LAK on r²SCAN geometries gives an O atom (bonded to 3 In; 3.37 Å from the defect) at an O vacancy (charge 0; the missing O was bonded to 2 In and 2 Zn; nearest metals In at 1.4 Å, Zn at 1.8 Å, Zn at 2.6 Å, In at 2.6 Å and Zn at 3.1 Å) in a-InGaZnO (In:Ga:Zn = 5:1:3) (remark: such values missed their lab check; a learned potential made the glass; the sign means little, as η is near 1) a C_Q (e²qQ/h) of ¹⁷O of -3.77 MHz. r2SCAN predicts that an O atom (bonded to 2 In and 1 Ga; 2.83 Å from the defect) at an O vacancy holding one H (charge -1; as H on metal; the missing O was bonded to 1 In, 2 Ga and 1 Zn; nearest metals Zn at 1.5 Å, Ga at 1.8 Å, Ga at 2.1 Å, Zn at 2.6 Å and In at 3.6 Å) in amorphous In-Ga-Zn oxide (In:Ga:Zn = 2:3:1) (remark: such values missed their lab check; a learned potential made the glass; metals trap two of the electrons, and in HSE06 such forms are almost never as stable as charge +1) has a C_Q (e²qQ/h) of ¹⁷O of 5.65 MHz and an EFG asymmetry parameter η of 0.35. LAK on r²SCAN geometries gives an O atom (bonded to 2 Ga; to 2 Ga and 1 Zn without the defect; 2.41 Å from the defect) at an O vacancy holding one H (charge -1; as H on metal; the missing O was bonded to 1 In, 2 Ga and 1 Zn; nearest metals Ga at 1.9 Å, Ga at 2.2 Å, In at 2.3 Å, Ga at 2.9 Å and Zn at 3.0 Å) in low-density amorphous InGaZnO₄ (4.75 g/cm³) (remark: such values missed their lab check; a learned potential made the glass; metals trap two of the electrons, and in HSE06 such forms are almost never as stable as charge +1) a C_Q (e²qQ/h) of ¹⁷O of -5.24 MHz. r2SCAN gives an O atom (bonded to 3 In and 1 Zn; 3.44 Å from the defect) at interstitial H (charge -1; as a hydroxyl; nearest metals Zn at 2.6 Å, In at 2.7 Å, In at 2.8 Å, Zn at 2.9 Å and In at 3.1 Å) in a-InZnO (In:Zn = 2:1) (remark: such values missed their lab check; a learned potential made the glass; it may ionize in a larger cell; metals trap two of the electrons, and in HSE06 such forms are almost never as stable as charge +1) a C_Q (e²qQ/h) of ¹⁷O of 1.35 MHz and an EFG asymmetry parameter η of 0.63. r²SCAN with semicore states gives an O atom (bonded to 2 In and 1 Zn at 2.02 to 2.14 Å) in a-InGaZnO (In:Ga:Zn = 2:1:2) (defect-free, melt-quenched sample 2) (remark: such values missed their lab check; a learned potential made the glass) a C_Q (e²qQ/h) of ¹⁷O of 5.58 MHz. HSE06 on r²SCAN geometries predicts that an O atom (bonded to 2 In, 1 Ga and 1 Zn; 3.96 Å from the defect) at interstitial H (charge -1; as a hydroxyl; nearest metals Zn at 2.4 Å, Zn at 2.5 Å, In at 2.6 Å, In at 2.8 Å and In at 3.0 Å) in amorphous In-Ga-Zn oxide (In:Ga:Zn = 2:1:1) (remark: such values missed their lab check; a learned potential made the glass; metals trap two of the electrons, and in HSE06 such forms are almost never as stable as charge +1) has a C_Q (e²qQ/h) of ¹⁷O of 1.64 MHz. r²SCAN with semicore states predicts that an O atom (bonded to 3 Ga at 1.82 to 1.96 Å) in a-InGaO (In:Ga = 1:2) (defect-free, melt-quenched sample 2) (remark: such values missed their lab check; a learned potential made the glass) has a C_Q (e²qQ/h) of ¹⁷O of 6.28 MHz. HSE06 on r²SCAN geometries gives an O atom (bonded to 4 Zn; 3.24 Å from the defect) at an O vacancy holding one H (charge +1; as H on metal; the missing O was bonded to 2 In and 1 Zn; nearest metals Zn at 1.8 Å, In at 2.1 Å, Zn at 2.7 Å, In at 2.7 Å and Zn at 2.9 Å) in a-InZnO (In:Zn = 1:3) (remark: such values missed their lab check; a learned potential made the glass; includes a lasting rearrangement of the glass) a C_Q (e²qQ/h) of ¹⁷O of -2.58 MHz. HSE06 on r²SCAN geometries predicts that an O atom (bonded to 1 In and 4 Zn; to 1 In and 3 Zn without the defect; 3.11 Å from the defect) at interstitial H (charge -1; as a hydroxyl; nearest metals Zn at 2.2 Å, In at 2.5 Å, In at 2.7 Å, Ga at 3.3 Å and Ga at 3.3 Å) in a-InGaZnO (In:Ga:Zn = 3:1:2) (remark: such values missed their lab check; a learned potential made the glass; the structure isn't a minimum in HSE06; it may ionize in a larger cell; metals trap two of the electrons, and in HSE06 such forms are almost never as stable as charge +1; includes a lasting rearrangement of the glass) has a C_Q (e²qQ/h) of ¹⁷O of 0.99 MHz. HSE06 on r²SCAN geometries predicts that an O atom (bonded to 2 In, 1 Ga and 1 Zn; 3.34 Å from the defect) at interstitial H (charge -1; as a hydroxyl; nearest metals Zn at 2.3 Å, In at 2.5 Å, In at 2.6 Å, In at 2.6 Å and In at 2.8 Å) in amorphous In-Ga-Zn oxide (In:Ga:Zn = 4:1:1) (remark: such values missed their lab check; a learned potential made the glass; it may ionize in a larger cell; metals trap two of the electrons, and in HSE06 such forms are almost never as stable as charge +1) has a C_Q (e²qQ/h) of ¹⁷O of -2.37 MHz. HSE06 on r²SCAN geometries gives an O atom (neighbours Ga at 1.86 Å (which has 4 O), Ga at 1.93 Å (4 O), Ga at 1.94 Å (4 O); 2.1 Å from the defect) at an O vacancy (charge +2; the missing O was bonded to 3 Ga; nearest metals Ga at 2.0 Å, Ga at 2.2 Å, Ga at 2.3 Å, Ga at 3.2 Å and Ga at 3.9 Å) in a-InGaO (In:Ga = 1:5) (remark: such values missed their lab check; a learned potential made the glass) a C_Q (e²qQ/h) of ¹⁷O of 6.43 MHz and an EFG asymmetry parameter η of 0.43. r2SCAN gives an O atom (bonded to 2 In and 2 Zn; 3.07 Å from the defect) at an O vacancy holding one H (charge +1; as H on metal; the missing O was bonded to 2 In, 1 Ga and 1 Zn; nearest metals Ga at 1.9 Å, In at 2.4 Å, In at 2.5 Å, Zn at 2.6 Å and In at 3.4 Å) in amorphous In-Ga-Zn oxide (In:Ga:Zn = 3:1:1) (remark: such values missed their lab check; a learned potential made the glass) a C_Q (e²qQ/h) of ¹⁷O of -2.59 MHz and an EFG asymmetry parameter η of 0.66. r²SCAN with semicore states predicts that an O atom (bonded to 3 Ga at 1.87 to 1.93 Å) (the lower in coupling of 2 such) in Ga₂O₃ with an amorphous structure (defect-free, melt-quenched sample 1) (remark: such values missed their lab check; a learned potential made the glass) has a C_Q (e²qQ/h) of ¹⁷O of 5.87 MHz. r2SCAN gives an O atom (bonded to 1 In, 1 Ga and 1 Zn; 1.58 Å from the defect) at interstitial H (charge +1; as a hydroxyl; nearest metals In at 2.5 Å, Zn at 2.5 Å, In at 2.7 Å, In at 2.7 Å and Zn at 2.7 Å) in amorphous In-Ga-Zn oxide (In:Ga:Zn = 1:1:2) (remark: such values missed their lab check; a learned potential made the glass) a C_Q (e²qQ/h) of ¹⁷O of -3.31 MHz and an EFG asymmetry parameter η of 0.84. r2SCAN predicts that an O atom (bonded to 1 Ga and 3 Zn; 3.40 Å from the defect) at interstitial H (charge +1; as a hydroxyl; nearest metals Zn at 2.3 Å, Zn at 2.4 Å, Zn at 2.5 Å, Zn at 2.7 Å and Zn at 3.0 Å) in a-GaZnO (Ga:Zn = 1:5) (remark: such values missed their lab check; a learned potential made the glass) has a C_Q (e²qQ/h) of ¹⁷O of -3.89 MHz and an EFG asymmetry parameter η of 0.31. LAK on r²SCAN geometries predicts that an O atom (bonded to 3 In and 1 Ga at 1.95 to 2.37 Å) in a-InGaZnO (In:Ga:Zn = 3:2:1) (defect-free, melt-quenched sample 1) (remark: such values missed their lab check; a learned potential made the glass) has a C_Q (e²qQ/h) of ¹⁷O of 1.99 MHz. r2SCAN predicts that an O atom (bonded to 1 In and 3 Zn; 3.18 Å from the defect) at an O vacancy (charge +2; the missing O was bonded to 1 In, 1 Ga and 1 Zn; nearest metals Ga at 1.9 Å, In at 2.1 Å, Zn at 2.3 Å, Zn at 3.2 Å and Zn at 3.3 Å) in a-InGaZnO (In:Ga:Zn = 1:1:4) (remark: such values missed their lab check; a learned potential made the glass; includes a lasting rearrangement of the glass) has a C_Q (e²qQ/h) of ¹⁷O of -2.73 MHz and an EFG asymmetry parameter η of 0.49. LAK on r²SCAN geometries gives an O atom (bonded to 2 In and 1 Ga; 3.06 Å from the defect) at interstitial H (charge -1; as a hydroxyl; nearest metals In at 2.6 Å, Ga at 2.7 Å, In at 2.7 Å, In at 2.7 Å and In at 2.8 Å) in amorphous In-Ga-Zn oxide (In:Ga:Zn = 10:1:1) (remark: such values missed their lab check; a learned potential made the glass; it may ionize in a larger cell; metals trap two of the electrons, and in HSE06 such forms are almost never as stable as charge +1) a C_Q (e²qQ/h) of ¹⁷O of -3.31 MHz. HSE06 on r²SCAN geometries gives an O atom (bonded to 1 In and 2 Ga; 2.24 Å from the defect) at an O vacancy (charge +2; the missing O was bonded to 1 In and 3 Ga; nearest metals Ga at 2.2 Å, In at 2.3 Å, Ga at 2.5 Å, Ga at 2.6 Å and Ga at 3.0 Å) in a-InGaZnO (In:Ga:Zn = 1:3:2) (remark: such values missed their lab check; a learned potential made the glass) a C_Q (e²qQ/h) of ¹⁷O of 6.15 MHz. r2SCAN predicts that an O atom (bonded to 2 Ga and 1 Zn at 1.86 to 1.94 Å) in a-GaZnO (Ga:Zn = 5:1) (defect-free, melt-quenched sample 2) (remark: such values missed their lab check; a learned potential made the glass) has a C_Q (e²qQ/h) of ¹⁷O of 5.63 MHz and an EFG asymmetry parameter η of 0.60. HSE06 on r²SCAN geometries predicts that an O atom (bonded to 2 Ga and 1 Zn; 2.23 Å from the defect) at interstitial H (charge -1; as H on metal; nearest metals Zn at 1.8 Å, In at 1.8 Å, Ga at 2.5 Å, Ga at 3.1 Å and In at 3.2 Å) in a-InGaZnO (In:Ga:Zn = 2:2:1) (remark: such values missed their lab check; a learned potential made the glass; usually not the lowest form at this charge) has a C_Q (e²qQ/h) of ¹⁷O of 5.80 MHz. HSE06 on r²SCAN geometries gives an O atom (bonded to 2 Ga and 2 Zn; to 2 Ga and 1 Zn without the defect; 2.66 Å from the defect) at an O vacancy holding two H (charge 0; as two H on metals; the missing O was bonded to 2 Ga and 1 Zn; nearest metals Ga at 1.8 Å, Zn at 2.0 Å, Zn at 2.5 Å, Zn at 2.6 Å and Zn at 3.5 Å) in amorphous Ga-Zn oxide (Ga:Zn = 1:2) (remark: such values missed their lab check; a learned potential made the glass; includes a lasting rearrangement of the glass) a C_Q (e²qQ/h) of ¹⁷O of 3.87 MHz. r2SCAN predicts that an O atom (bonded to 2 Ga and 2 Zn; 3.02 Å from the defect) at interstitial H (charge -1; as a hydroxyl; nearest metals Ga at 2.4 Å, Zn at 2.4 Å, Zn at 2.7 Å, Zn at 3.1 Å and Zn at 3.2 Å) in a-GaZnO (Ga:Zn = 1:1) (remark: such values missed their lab check; a learned potential made the glass; metals trap two of the electrons, and in HSE06 such forms are almost never as stable as charge +1; includes a lasting rearrangement of the glass) has a C_Q (e²qQ/h) of ¹⁷O of 2.79 MHz and an EFG asymmetry parameter η of 0.86. r2SCAN gives an O atom (bonded to 2 In and 2 Zn; 3.22 Å from the defect) at an O vacancy (charge 0; the missing O was bonded to 1 In and 3 Zn; nearest metals Zn at 1.5 Å, Zn at 1.7 Å, Zn at 1.7 Å, Zn at 2.7 Å and In at 3.0 Å) in a-InZnO (In:Zn = 1:1) (remark: such values missed their lab check; a learned potential made the glass; it may ionize in a larger cell; includes a lasting rearrangement of the glass) a C_Q (e²qQ/h) of ¹⁷O of 2.30 MHz and an EFG asymmetry parameter η of 0.39. r2SCAN gives an O atom (bonded to 2 In and 1 Ga at 1.87 to 2.19 Å) in a-InGaO (In:Ga = 1:1) (defect-free, melt-quenched sample 3) (remark: such values missed their lab check; a learned potential made the glass) a C_Q (e²qQ/h) of ¹⁷O of 6.14 MHz and an EFG asymmetry parameter η of 0.19. r2SCAN predicts that an O atom (of a hydroxyl; neighbours In at 2.20 Å (which has 6 O), In at 2.23 Å (6 O), In at 2.29 Å (6 O); H at 0.995 Å; 1.0 Å from the defect) at interstitial H (charge +1; as a hydroxyl; nearest metals In at 2.6 Å, In at 2.7 Å, In at 2.7 Å, In at 2.8 Å and In at 3.0 Å) in a-InZnO (In:Zn = 5:1) (remark: such values missed their lab check; a learned potential made the glass) has a C_Q (e²qQ/h) of ¹⁷O of -4.19 MHz and an EFG asymmetry parameter η of 0.60. LAK on r²SCAN geometries gives an O atom (bonded to 2 In and 1 Zn; 3.15 Å from the defect) at an O vacancy (charge +2; the missing O was bonded to 3 Ga; nearest metals Ga at 2.5 Å, Ga at 2.6 Å, Ga at 2.8 Å, Zn at 3.5 Å and Ga at 3.6 Å) in amorphous In-Ga-Zn oxide (In:Ga:Zn = 1:2:1) (remark: such values missed their lab check; a learned potential made the glass; includes a lasting rearrangement of the glass) a C_Q (e²qQ/h) of ¹⁷O of 4.80 MHz. HSE06 on r²SCAN geometries predicts that an O atom (bonded to 2 In and 1 Ga; 3.87 Å from the defect) at interstitial H (charge +1; as a hydroxyl; nearest metals Zn at 2.4 Å, Zn at 2.5 Å, In at 2.5 Å, Zn at 2.5 Å and Ga at 2.6 Å) in a-InGaZnO (In:Ga:Zn = 5:1:6) (remark: such values missed their lab check; a learned potential made the glass) has a C_Q (e²qQ/h) of ¹⁷O of 4.81 MHz.